First-principles data

At the SevenNet-l3i5 (machine-learned potential) level, CrMoNb2N4 (#187) shows a formation energy per atom of -0.53 eV atom⁻¹. According to LDA, C15H10Te2 (P-1) (remark: doubtful: it includes the strain energy of another functional's geometry) has a formation energy per atom of 0.15 eV atom⁻¹. At the r²SCAN level, CoScSiC (#26) shows a formation energy per atom of -0.15 eV atom⁻¹. At the MACE-MPA-0 (machine-learned potential) level, HgMg4O5 (I4/mmm) shows a formation energy per atom of -2.20 eV atom⁻¹.